Calculated properties

- gallium mononitride, B-for-Ga substitution adjacent to a Fe-for-Ga substitution, charge 0, spin 5/2, about C1 symmetry, nucleus: Ga with 4 N at 1.95 to 1.96 Å, 3.21 Å from the atom with the most spin: DD-PBE0 on HSE06 geometries (remark: the isotropic part lacks core polarization) isotropic hf interaction constant a of ⁶⁹Ga 6.72 MHz, b(⁶⁹Ga) (axial hf term, A∥ = a + 2b) 1.01 MHz